crystal, symmetry, system, functional, remark, result
VCsS2, C2/c, -3% uniaxial strain parallel to [010], r2SCAN meta-GGA, doubtful; without LO-TO splitting, highest-frequency Γ mode without LO–TO splitting 463 1/cm
Al3Co2Ti, P4/mmm, -, HSE06 hybrid DFT, -, volume 12.7 Å³ per atom